DFT results

Q: What does r²SCAN ΔSCF on r²SCAN+rVV10 geometries give for a surface Pt atom (bonded to 9 Pt, and to Cl of the adsorbate; level with the adsorbate-free surface's top heavy atom; one of 6 alike) beside the adsorbed product of the step MoO2Cl* → MoO2* + Cl* (earlier: MoO2Cl2 dissociates at its bond to Cl) on adsorbate-free Pt (111) facet (coverage 0.94 per nm²) (remark: its lab check passed, but had no case like this; the program warned about the relaxation's electronic state; the product may have lower forms)?
A: The binding energy of the Pt 4f7/2 photoemission line (zero at the Fermi level, calibrated using one measured line) is 71.02 eV, the XPS chemical shift of Pt 4f7/2 from the substrate component is -0.04 eV, the initial-state term of ΔEB(Pt 4f7/2) relative to the substrate line is -0.15 eV and the final-state contribution to the Pt 4f7/2 core-level shift relative to the substrate peak is 0.11 eV.

Task: estimate the rev-vdW-DF2 result for CH3C(CH2)NCCHN on Al/Co-terminated CoAl(110) (remark: this method missed its lab check).
Answer: formation energy taking CH4(g), NH3(g) and H2(g) as reference states 5.09 eV